Computed values

With PBEsol+D3(BJ), we obtain for RbNa2Li3P2 in R-3m a hole mass (harmonic mean over directions) of 0.683 m_e.
With DFT-PBEsol, we obtain for SrMg2Zn2 in I4/mmm a formation energy of -0.16 eV/atom.
With DFT-PBEsol, we obtain for Cs2YScO4 in P-3m1 a mean electron effective mass of 0.45 m_e.
With DFT-HSE06, we obtain for rhombohedral CdHg2Zn2S5 in R3m (P = 2 GPa) a change in volume of -2.932 %.
Calculations on Mg5Hg2Se7 in R3m with PET-OMat-S (machine-learned potential) yield a shear modulus (Hill average) of 15.17 GPa, a Young's modulus (Hill average) of 40.77 GPa, an elastic constant C11 of 68.50 GPa, an elastic constant C12 of 33.85 GPa, an elastic constant C13 of 28.99 GPa and an elastic constant C33 of 71.09 GPa.
Calculations on Sn8Si7C in R3m with DFT-PBEsol yield a volume of 25.5 Å³/atom.
Calculations on triclinic MgGa2Se3Te in P1 (P1 configuration, 42% heteroatomic pairs) with GLLB-SC yield a computed band gap of 2.52 eV.
With DFT-r2SCAN, we obtain for tetragonal Fe2Rh5Ni in I4/mmm (remark: doubtful) a formation energy of -0.06 eV/atom.